DFT (r2SCAN) run on tetragonal AlNa2Si [P4/nmm] finished: total magnetic moment per atom = 0.00 Bohr magnetons per atom
DFT (r2SCAN) run on tetragonal BeOsSi [P4/nmm] finished: total magnetic moment per atom = 0.00 Bohr magnetons per atom
DFT (r2SCAN) run on tetragonal Hf2GaGeTe2 [P-4m2] finished: total magnetic moment per atom = 0.00 Bohr magnetons per atom
DFT (r2SCAN) run on rhombohedral PdRh3Ba2H [R3m] finished: total magnetic moment per atom = 0.00 Bohr magnetons per atom
DFT (r2SCAN) run on tetragonal ordered Cs0.5Na0.5H [P4/mmm] finished: total magnetic moment per atom = 0.00 Bohr magnetons per atom
r2SCANh run on monoclinic Pb2KSbTe4 [C2/m] finished: total magnetic moment per atom = 0.00 Bohr magnetons per atom
DFT (r2SCAN) run on Be3Pt2Se5 [I-4m2] finished: total magnetic moment per atom = 0.00 Bohr magnetons per atom
DFT (PBEsol) run on ScS [P63/mmc] finished: total magnetic moment per atom = 0.00 Bohr magnetons per atom